First-principles data

formula; symmetry; system; theory; Bader charge of N (one atom 0.0 Å from the defect's centre) [e]; Bader charge of N (mean over 4 atoms 1.5 Å from the defect's centre) [e]; Bader charge of Si (mean over 4 atoms 2.9 Å from the defect's centre) [e]; Bader charge of Si (mean over 4 atoms 3.0 Å from the defect's centre) [e]; Bader charge of N (one atom 3.1 Å from the defect's centre) [e]; Bader charge of N (one atom 3.3 Å from the defect's centre) [e]
beta-Si3N4; P63/m; N_Si defect, charge state +1; DFT (r2SCAN); 0.21; -1.43; 3.08; 3.07; -2.31; -2.31